DFT results

[r²SCAN] Ca₂RuPtN (space group P4/mmm), recoil-free γ-ray resonance absorption by ruthenium-99: isomer shift (IS) at the Ru site relative to Ru metal = -0.13 mm/s, electric quadrupole interaction parameter eQV_zz for ruthenium = -1.41 mm/s, zz component of the Ru electric-field-gradient tensor in its principal axis system = -18.2 ×10²¹ V/m², Ru quadrupolar asymmetry parameter η_Q = 0.00
[HSE06] Cs2TiH4F10 (space group P21/c): calculated bandgap energy = 7.14 eV
[r²SCAN] Ti₂CrIn (space group P4/mmm): net magnetic moment μ = 0.00 μB per atom
[r²SCAN] Pt₅Ge (space group C2/m): lightness (L*) = 83, CIELAB a* = 1, b* = 4, CIELAB chroma = 4
[r²SCAN] CaCu₆Ga₂ (space group P4/mmm): ρλ figure of merit along the worst transport axis = 15.2 ×10⁻¹⁶ Ω m²
[r2SCAN+rVV10] Hg2InCl (space group Cmcm): DOS at the Fermi level (SOC included) = 0.13 per eV per atom
[r²SCAN] indium arsenate (space group Cmcm): pressure derivative of the band gap = 49.7 meV/GPa, calculated dE_g/d ln V = -3.74 eV, calculated slope of the minimum direct gap vs. ln(V/V_0) = -3.42 eV, inverse volume compressibility = 75.2 GPa
[r²SCAN] Cu3SnS4 (space group P-43m): avg. Bader charge (Cu) = 0.59 e, avg. Bader charge (Sn) = 1.52 e, avg. Bader charge (S) = -0.82 e
[r2SCAN+rVV10] CaAs2S4 (space group P1): electron effective mass m* = 0.35 m_e
[r²SCAN] ZnTiN2 (space group I-42d): zz component of the Zn electric-field-gradient tensor in its principal axis system = 1.16 ×10²¹ V/m², Zn quadrupolar asymmetry parameter η_Q = 0.00, magnitude of e²qQ/h at the Zn site = 3.43 MHz, highest Zn NQR frequency = 1.03 MHz, zz component of the Ti electric-field-gradient tensor in its principal axis system = -1.34 ×10²¹ V/m², Ti quadrupolar asymmetry parameter η_Q = 0.00
[r2SCAN+U+rVV10] Tl₄CrBr₆ (space group P4/mnc): calculated min. direct gap = 1.28 eV, calculated band-gap energy (incl. SOC) = 1.23 eV
[r2SCAN+rVV10] LaCmCl₆ (space group P6̄): energy above hull (E_hull) = 4 meV per atom, E_coh = 4.78 eV atom⁻¹, D_calc = 4.88 g/cm³, net magnetisation = 0.00 μB per formula unit, ΔE_f with SOC = -2.734 eV atom⁻¹